First-principles data

HNiPr2 adsorbed on α-cristobalite SiO2(101) with 4.9 single silanols per nm², coverage 0.61 per nm², intact by r²SCAN+rVV10 → surface preparation energy (distortion to the adsorption geometry) 0.27 eV, distortion energy of the adsorbate, E_dist,ads 0.03 eV, adsorbate-surface interaction energy relative to the deformed fragments -1.32 eV, nonlocal dispersion contribution to the adsorption energy -0.37 eV